- Br₄F₄Pb₃Sn (Cm), under uniaxial strain of +0.8% in the [010] direction: r²SCAN+rVV10 (remark: doubtful: the cells may differ in a second way, such as a distortion that only some of them made, so their differences needn't come from the stated change) energy relative to the unstrained cell 0.036 meV/atom, uniaxial stress, positive in tension 0.611 GPa
- TeZn (P6₄22), (112̄0) in-plane biaxial strain of +2.4%: LDA energy relative to the unstrained cell 9.526 meV/atom, mean in-plane stress, positive in tension 2.559 GPa
- BaLu₄O₈Pb (Amm2), (001) in-plane biaxial strain of -1.5%: GGA-PBEsol energy relative to the unstrained cell 4.570 meV/atom, mean in-plane stress, positive in tension -3.426 GPa
- YAl2 (P6/mmm), -2% biaxial strain in the (0001) plane: GGA-PBEsol (remark: doubtful) energy relative to the unstrained cell 8.758 meV/atom